Compound & Space group & Method & Result \\
\hline
CeScCSe & No. 186 & PBE & volume 19 Å³/atom \\
NaPt$_3$B & No. 191 & anisotropic Eliashberg theory in PBEsol & superconducting temperature by anisotropic Eliashberg theory 0.0 K \\
BaEuNb$_2$O$_6$ & No. 123 & r2SCAN & energy of formation -3.1 eV/atom \\
Cr$_2$Be$_3$Ga & No. 166 & r2SCAN & density 5.11 g/cm³; energy above competing phases 108 meV/atom; cohesive energy 3.65 eV/atom; states at Fermi level 0.41 per eV per atom \\